compound, symmetry, case, theory, remark, result
N monovacancy near the interface of h-BN-capped monolayer WSe2, -, "1.9 Å into the h-BN from interface 1, total charge +2, reaction: H in the N vacancy → the vacancy + H on a nearby anion", HISS + transition-state theory with a kT/h prefactor, one path at one site in one model; not checked against measurements, "log10 kf (kf in s⁻¹, ZPE-corrected) at 125 °C -11.6; log10 kf (kf in s⁻¹, ZPE-corrected) at 400 °C -1.3; log10 of the reverse-reaction rate per second with zero-point vibrational energy correction, 125 °C -5.6; log10 of the reverse-reaction rate per second with zero-point vibrational energy correction, 400 °C 2.2"
reaction Al(Me-amd)(CH3)* → Al(CH3)* + Me-amd* on Ru(10-11), -, "Me-amd: N,N'-dimethylacetamidinate", harmonic transition-state theory on r2SCAN+rVV10//rev-vdW-DF2, the same calculation in rev-vdW-DF2 missed its lab check on barriers, "log10 of the rate constant of the forward reaction in s⁻¹ at 200 °C 9.4; log10 of the rate constant of the forward reaction in s⁻¹ at 300 °C 10.0; log10 of the rate constant of the forward reaction in s⁻¹ at 400 °C 10.4; log10 of the reverse rate coefficient in s⁻¹ per surface site at 300 °C, for unit coverages of the reacting species 6.3"
clean Mo(110), -, "N atom (in C10H24MoN3; bonded to C and Mo, and to 2 Mo of the surface; one of 2 alike) of reacted Mo(NtBu)2(NMe2)2 (split into C10H24MoN3 (on Mo) and C2H6N (on Mo)), adsorbate coverage of 0.65 per nm²", PBEsol ΔSCF on r2SCAN+rVV10 geometries, not checked against measurements; other products may be lower, "core-level N 1s binding-energy shift (relative to N bonded to C and Mo in gaseous Mo(NtBu)2(NMe2)2, after adding the adsorbate-free surface's work function) 0.30 eV"
AlH2(Me-amd) adsorbed on Ir(111), -, "Me-amd: N,N'-dimethylacetamidinate", RPBE//rev-vdW-DF2, the same calculation in rev-vdW-DF2 missed its lab check on binding energies; a bond is so stretched that an adsorbate may be little more than its pieces, Gibbs free energy change on adsorption (harmonic) at 200 °C and 10 Pa -1.75 eV; Gibbs free energy change on adsorption (harmonic) at 300 °C and 10 Pa -1.48 eV; Gibbs free energy change on adsorption (harmonic) at 400 °C and 10 Pa -1.21 eV
amorphous Al2O3 with 7.2 OH per nm², -, "reaction O-H* + MoCl5 → O-MoCl4* + HCl at a full inhibitor layer of butanoic acid (bound by nPrCOOH + OH* → C4H7O2* + H2O; 4.5 per nm²), 1.11 nm² cell, gas at 10 Pa", transition-state theory on optB88-vdW//r2SCAN+rVV10, "not checked against measurements; from a constrained structure, not a true saddle; one patch of a glass that a learned potential made; the slab has a lower form; with estimated vibrations", log10 of the forward rate constant from the adsorbed state (s⁻¹) at 400 °C -18.9
amorphous In2O3, -, "O atom (neighbours In at 2.11 Å (which has 5 O), In at 2.19 Å (6 O), In at 2.31 Å (6 O), In at 2.37 Å (4 O); 3.1 Å from the defect) at an O vacancy (charge +1; the missing O was bonded to 4 In; nearest metals In at 2.0 Å, In at 2.3 Å, In at 2.4 Å, In at 2.8 Å and In at 4.0 Å)", HSE06 on r2SCAN geometries, a learned potential made the glass; it may ionize in a larger cell; this form is never the stable one in HSE06, s-orbital spin population in the atom's PAW sphere 0.009 electrons; l = 1 projected spin population in the atom's PAW augmentation sphere 0.081 electrons
monoclinic HfO2, P21/c, "S on O's site, charge 0, at a 3-fold site of O, C1 symmetry", HSE06 at r2SCAN's lattice, -, "interatomic distance d_S–Hf from the defect S, averaged over 2 adjacent Hf atoms 2.365 Å"
the gas-phase reaction Cu(Me-amd) → Cu + Me-amd, -, "Me-amd: N,N'-dimethylacetamidinate", a collision-limit estimate on r2SCAN-D4//PBE0-D3(BJ) with Lindemann falloff, not checked against measurements, "log10 of the upper-bound rate coefficient in s⁻¹ (300 °C, 100 Pa N2 buffer gas) -6.2"
bare AlN(10-10), -, "surface Al atom (bonded to 3 N, and to Cl of the adsorbate; 0.1 Å above the adsorbate-free surface's top heavy atom) beside reacted MoO2Cl2 (split into ClMoO2 (on Al and N) and Cl (on Al)), coverage 1.08 per nm²", r2SCAN ΔSCF on r2SCAN+rVV10 geometries, "its lab check passed, but had no case like this; its calibration, in a metal, may not carry over; other products may be lower", Al 2p3/2 XPS binding energy referred to the vacuum level of the surface before adsorption and calibrated to a single measured peak 77.48 eV
"MFM capacitor at V = 0 (film: Pca21 Hf0.5Zr0.5O2 (111), both electrodes: Ru (0001))", -, "6 cation planes thick, ordered alloy, hcp Ru strained to fit the film, abrupt single-domain model, polarization counted from cubic fluorite, with Y in place of all the outermost cations and 1/2 O removed for each outermost cation at its top interface, polarized toward the top interface", r2SCAN+rVV10, the same calculation in HSE06 missed its lab check, electron barrier height for polarization directed away from the interface 1.77 eV; φBn at the interface where P points from the film into the electrode 2.05 eV; hole barrier height for polarization directed away from the interface 2.76 eV; hole barrier Φh at the interface with positive bound polarization charge 2.47 eV
zinc blende Al0.75Sc0.25N with Zn on 4.17% of the cation sites and O on 4.17% of the anion sites, -, "stress-free, one quasi-random Al34Sc12Zn2N46O2 cell", r2SCAN+rVV10, -, Al effective coordination number 4.0; average bond length of Al 1.904 Å; Sc effective coordination number 4.0; average bond length of Sc 2.060 Å; Zn effective coordination number 3.7; average bond length of Zn 2.018 Å
Lu-doped antipolar orthorhombic Pbca Hf0.5Zr0.5O2 with 18.8% Lu on the cation sites and 4.69% charge-compensating O vacancies on the O sites, -, "fully relaxed, single Hf13Zr13Lu6O61 SQS", r2SCAN+rVV10, a more distorted form of the stress-free antipolar phase is lower, O effective coordination number 3.4; average bond length of O 2.149 Å